Simulation summary

K2NaLaBr6 (space group P21/c); r2SCAN+rVV10; average QTAIM charge of K: 0.86 e; average QTAIM charge of Na: 0.88 e; average QTAIM charge of La: 2.01 e; average QTAIM charge of Br: -0.77 e
Bi2Te3-type In2Te3; r2SCAN+rVV10; shear modulus of elasticity: 16.7 GPa; Young's modulus E: 43.1 GPa; Poisson ratio (ν): 0.29; density ρ: 6.57 g cm⁻³; bulk modulus under hydrostatic loading: 31.5 GPa; Ranganathan–Ostoja-Starzewski anisotropy index: 1.1; vs measured: In2Te3 (F-43m): density 5.8 g/cm³
GeMoPt2Si2 (space group Pmc21, No. 26); r2SCAN; bare conduction-electron plasma energy Ep: 3.58 eV; smallest principal Drude plasma energy ħω_p: 2.51 eV; energy of the lowest plasmon mode: 20.19 eV; fraction of incident sunlight absorbed by an opaque specimen: 53 %; daylight transmittance of a 10 nm film: 24 %; energy width ΔE of the hyperbolic window: 0.00 eV
MgRhZn2 (space group P4/mmm, No. 123); r2SCAN; modulus of the zinc nuclear quadrupole coupling e²Qq/h: 11.2 MHz; max. NQR freq. (Zn): 3.32 MHz